Simulation summary

Cu<sub>2</sub>SiS<sub>3</sub> [Cmc2<sub>1</sub>] by DFT-r2SCAN -> energy of formation -0.55 eV/atom
Ni<sub>4</sub>Si [I4/m] by DFT-r2SCAN -> calculated band gap 0.00 eV
KInTe<sub>2</sub> [I4/mcm] by r²SCAN's bands fitted to HSE06's (with spin-orbit coupling) -> band gap of the bands used, in HSE06 with spin-orbit coupling 1.58 eV
Mg2Sn3O8 [P63mc] by DFT-r2SCAN -> net moment 0.00 μB/atom
LaCo<sub>2</sub>Ga<sub>9</sub> [P6/mmm] by DFT-PBEsol -> net moment 0.00 μB/atom
Hf<sub>3</sub>SiO<sub>8</sub> [I-42m], (112) slab by DFT-r2SCAN -> surface energy 1.66 J/m2
ordered Mg<sub>0.5</sub>Hg<sub>0.5</sub>Se [I-42d], temperature: 300 by r²SCAN+rVV10 -> lattice thermal conductivity along c at 300 K by the Boltzmann equation in r2SCAN 0.72 W/(m K)
Ba<sub>2</sub>La<sub>2</sub>MgZr<sub>3</sub>O<sub>12</sub> [P1] by DFT-r2SCAN -> energy of formation -3.57 eV/atom
Cu<sub>2</sub>BeSnSe<sub>4</sub> [I-4], temperature: 300, grain: 20, mass of: Be, mass: 65.0 by Boltzmann equation in r²SCAN+rVV10, with Be's mass set to 65 -> share of the lattice thermal conductivity that is tunnelling between modes at 300 K by the Boltzmann equation in r2SCAN, with one element's mass changed 1.87 %, share of the heat-carrying phonons' scattering that is by four-phonon collisions at 300 K by the Boltzmann equation in r2SCAN, with one element's mass changed 11.7 %, free path beyond which half of the heat is carried at 300 K by the Boltzmann equation in r2SCAN, with one element's mass changed 137.1 nm, lattice thermal conductivity along a at 300 K by the Boltzmann equation in r2SCAN, with one element's mass changed 6.30 W/(m K), lattice thermal conductivity along b at 300 K by the Boltzmann equation in r2SCAN, with one element's mass changed 6.30 W/(m K), lattice thermal conductivity along c at 300 K by the Boltzmann equation in r2SCAN, with one element's mass changed 6.21 W/(m K)
Co<sub>3</sub>Pt<sub>8</sub> [C2/m], (112) slab by DFT-r2SCAN -> work function 5.14 eV
Ti3MoGa2 [P-3m1], (11-20) surface by DFT-PBEsol -> work function 4.53 eV
Y<sub>2</sub>SbSe [Pmmn] by DFT-r2SCAN -> density 5.83 g/cm³, energy above competing phases 9 meV/atom, cohesive energy 5.04 eV/atom, states at Fermi level 0.35 per eV per atom
AgHg<sub>2</sub>GaS<sub>4</sub> [I-42m] by DFT-r2SCAN -> lattice thermal conductivity in its best direction at 300 K by the Boltzmann equation in r2SCAN 0.42 W/(m K), rise in the lattice thermal conductivity in r2SCAN at 300 K with one isotope of each element 0.61 %
NaBiO<sub>2</sub> [C2/c], temperature: 300, grain: 20 by Boltzmann equation in PBEsol -> mean lattice thermal conductivity at 300 K by the Boltzmann equation in PBEsol 2.12 W/(m K), lattice thermal conductivity in its worst direction at 300 K by the Boltzmann equation in PBEsol 1.43 W/(m K), ratio of the best direction's lattice thermal conductivity to the worst's at 300 K by the Boltzmann equation in PBEsol 2.04, mean width of the phonons, as a share of their frequency, at 300 K by the Boltzmann equation in PBEsol 6.78 %, share of the lattice thermal conductivity that is tunnelling between modes at 300 K by the Boltzmann equation in PBEsol 13.84 %, mean lattice thermal conductivity in grains of 20 nm at 300 K by the Boltzmann equation in PBEsol 1.32 W/(m K)
Zn<sub>2</sub>Sn<sub>2</sub>Sb<sub>3</sub>As [C2] by DFT-HSE06 -> calculated band gap 0.47 eV
ruthenium tetraboride [Pmmn] by DFT-r2SCAN -> root-mean-square Fermi velocity 6.15 10⁵ m/s, plasma frequency along a 3.53 eV, plasma frequency along b 1.77 eV, plasma frequency along c 1.91 eV
Ni<sub>7</sub>PtGe<sub>8</sub> [P-1], (01-1) slab, NM calculation by DFT-r2SCAN -> surface energy 1.39 J/m2
Ga<sub>2</sub>AlAs<sub>3</sub> [I-4m2] by Boltzmann equation in r²SCAN+rVV10 -> share of the lattice thermal conductivity that is tunnelling between modes at 300 K by the Boltzmann equation in r2SCAN 0.21 %, ratio of the best direction's lattice thermal conductivity to the worst's at 300 K by the Boltzmann equation in r2SCAN 1.42, lattice thermal conductivity in its worst direction at 300 K by the Boltzmann equation in r2SCAN 27.89 W/(m K), mean width of the phonons, as a share of their frequency, in r2SCAN with dispersion forces at 300 K 0.4 %, mean lattice thermal conductivity at 300 K by the Boltzmann equation in r2SCAN 35.78 W/(m K)
ZrNbP [Pnma] by r²SCAN, for the best-conducting or the mean polarisation (remark: above a zero of ε1 at 0.76 eV that is too damped to count) -> energy of the lowest plasmon for the best-conducting or the mean polarisation 19.46 eV
tricobalt carbide [Pnma] by DFT-r2SCAN -> density 8.69 g/cm³, energy above competing phases 234 meV/atom, cohesive energy 5.21 eV/atom, states at Fermi level 0.82 per eV per atom; vs observed: density 8.098 g/cm³ (X-ray)
BaCa<sub>2</sub>UN<sub>4</sub> [Fmm2], (001) slab by DFT-r2SCAN -> surface energy 0.93 J/m2
Zr<sub>4</sub>RhAg [P4/mmm] by DFT-r2SCAN -> bulk modulus 122 GPa
LaNiSi<sub>2</sub> [Cmcm], (110) slab, NM calculation by DFT-r2SCAN -> work function 2.74 eV
Ca<sub>2</sub>In<sub>2</sub>O<sub>5</sub> [Pnma] by DFT-HSE06 -> calculated band gap 2.71 eV
trirutile magnesium ditantalate by G₀W₀@r²SCAN, with spin-orbit coupling where it matters, averaged at 300 K, over all directions -> mean electron mass by G0W0 1.68 mₑ
La3RhPd [P21/c], (001) surface by DFT-r2SCAN (remark: perhaps lowered by a distortion) -> surface energy 0.79 J/m2
Ca<sub>3</sub>PtIn<sub>3</sub>Ge<sub>2</sub> [P-62m] by the Boltzmann equation for a metal (on r²SCAN's electron-phonon coupling, with PBEsol's spin-orbit correction) -> mean free path of electrons at 300 K in r2SCAN, with any correction for spin-orbit coupling 10.4 nm, phonon-limited resistivity at 300 K 36.31 μΩ cm, resistivity at 300 K of a square wire 8 nm wide in r2SCAN, with any correction for spin-orbit coupling 68.7 μΩ cm, Drude lifetime of the electrons at 300 K in r2SCAN, with any correction for spin-orbit coupling 14.6 fs, ratio of the highest to the lowest resistivity by direction in r2SCAN, with any correction for spin-orbit coupling 1.04, phonon-limited resistivity at 300 K along the best direction in r2SCAN, with any correction for spin-orbit coupling 35.46 μΩ cm
CuMg<sub>2</sub>V<sub>2</sub>O<sub>8</sub> [P2<sub>1</sub>/c] by r²SCAN+U -> calculated band gap 1.39 eV
KAu<sub>3</sub>In<sub>4</sub> [C2/m] by DFT-r2SCAN -> energy of formation -0.33 eV/atom
CdInPS [R3m] by DFT-r2SCAN -> energy of formation -0.58 eV/atom
Pr<sub>2</sub>ZnBi<sub>4</sub> [P-4m2] by DFT-r2SCAN -> phonon-limited resistivity at 300 K along the best direction in r2SCAN 16.28 μΩ cm
Nb<sub>4</sub>Cr<sub>2</sub>Si<sub>5</sub> [Ibam] by DFT-PBEsol -> net moment 0.00 μB/atom